Simulation summary

| Formula | System | Theory | Remark | Harmonic vibrational frequency (intensity-weighted average) [cm^-1] |
|---|---|---|---|---|
| α-cristobalite SiO2(101) with a single-silanol density of 4.9 nm⁻² | band of the umbrella of CH3 bonded to Si (3 modes per cell) at the reacting site before the step O-SiMe3* + WF6 → O-WF5* + SiMe3F (earlier: SiMe3(NMe2) binds at O-H and loses NMe2 as HNMe2), cell covering 1.6 square nanometres | rev-vdW-DF2 | such values missed their lab check in r2SCAN+rVV10 | 1243 |